Simulation summary

PBEsol gives gallium replacing tungsten at the 71-degree mixed (1/2)⟨111⟩ dislocation in W (Im-3m) (slip vector 1/2⟨111⟩ on (110), line sense along ⟨111⟩, one defect per 8.2 Å of dislocation length) a d_NN(Ga) at the dislocation core of 2.49 Å, a Löwdin Q(Ga), core site of -0.80 e, a lowest-energy site to core center distance of 1.2 Å and an excess Voronoi volume of its most stable site in the clean dislocation core of -3.1 %.